Compound & Symmetry & System & Theory & Remark & E_f [eV] \\
\hline
CsGaSe2 & C2/c & neutral Ga vacancy, 32-atom cell, from the pure elements & GGA-PBEsol & - & 3.55 \\
monoclinic Ti₅Ir₆Zn & C2/m & neutral Zn-on-Ir antisite (next to 4 Ir, 6 Ti and 2 Zn), 24-atom cell, from the pure elements & optPBE-vdW & doubtful: it includes the strain energy of another functional's geometry & 1.40 \\